a free-standing (101) film of 5 cation layers cut from tetragonal (P42/nmc) HfO2, indexed on a 3.6 × 3.6 × 5.2 Å cell, with 1 HCl taken up on each face per 45 Å² cell / one-shot HSE06 on r2SCAN+rVV10 orbitals and geometries (remark: not checked against measurements; sensitive to the arrangement of H; the k-mesh can miss a band edge) / depth of the bulk conduction band minimum below the mean vacuum level of the two faces: 2.50 eV
m-ZrO2 (011) slab in vacuum (P21/c, 8 cation layers), at -3% biaxial strain, bare / HSE06 on r2SCAN+rVV10 geometries (remark: not checked against measurements; the k-mesh can miss a band edge) / depth of the bulk conduction band minimum below the mean vacuum level of the two faces: 2.74 eV
m-Hf0.5Zr0.5O2 (010) slab in vacuum (P21/c, 6 cation layers), Hf and Zr in alternate planes, with 2 × (O replaced by NH) on each face per 27 Å² cell / HSE06 on r2SCAN+rVV10 geometries (remark: not checked against measurements; sensitive to the arrangement of H; the k-mesh can miss a band edge) / depth of the bulk conduction band minimum below the mean vacuum level of the two faces: 1.12 eV